{"compound": "MgPbO2", "space_group": "No. 99", "method": "rev-vdW-DF2", "maximum zone-centre vibrational frequency of the computational cell [cm^-1]": 581.2}